Compound	Space group	Method	E_f [eV/atom]
monoclinic C4H8Br2O2Zn	P2_1/c	r²SCAN+rVV10	-0.47
CePuPS	R3m	r2SCAN	-1.95
hexagonal YGaSi	P6_3/mmc	r2SCAN	-0.70
ZrRh5As	P4/mmm	r2SCAN	-0.62
monoclinic NaP4N7	C2/c	r2SCAN	-0.61
tetragonal LiPaAsN	P4/nmm	r2SCAN	-1.51
tetragonal La2Au4Ga3Sn	P-4m2	r2SCAN	-0.73
tetragonal CaAl3Si	I4mm	r2SCAN	-0.22
orthorhombic PtSO4	Ibam	r²SCAN+rVV10	-0.99
tetragonal V14FeRu	P4/mmm	r2SCAN	-0.11
monoclinic K3TlFe2Cl9	Cm	r²SCAN+U+rVV10	-1.55
tetragonal Zn2TeSe	P-4m2	r²SCAN+rVV10	-0.66
tetragonal HfPt5Zn2	I4/mmm	r2SCAN	-0.86
monoclinic Mg3FeO4	P2_1/m	r²SCAN+U	-2.63
triclinic La8Fe2Co	P-1	r2SCAN	0.14
monoclinic Rb2IrTe3O12	C2/m	r2SCAN	-1.26